- Sr₂Ag₂AsPO₈ in Amm2, No. 38: hybrid DFT (HSE06) heat of formation -2.0 eV/atom
- pirquitasite (Ag₂ZnSnS₄) in I4̄, No. 82: DFT (r2SCAN) density 4.770 g/cm³, mean nearest-neighbour distance 2.402 angstrom, lattice parameter along the a axis 5.818 angstrom, c lattice constant 10.86 angstrom, ⟨d⟩ from the Sn site to its 4 NNs 2.420 angstrom [measured: density = 4.822 g/cm³ (pirquitasite, calculated from X-ray cell, X-ray diffraction), a = 5.776 Å (tetragonal)]
- Hf₂Nb₅VS₁₂ in P1, No. 1: MACE-MPA-0 (machine-learned potential) heat of formation -1.0 eV/atom
- YScCSe in P6̄m2, No. 187: hybrid DFT (HSE06) (remark: doubtful) calculated band gap 0.3 eV